Simulation summary

ZrMnB4 [No. 55]
functional: r²SCAN
volume: 8.9 Å³ per atom

Cu2Ni2CoO5 [C2/m]
functional: r2SCAN+U
density: 6.62 g/cm³
energy above competing phases: 56 meV/atom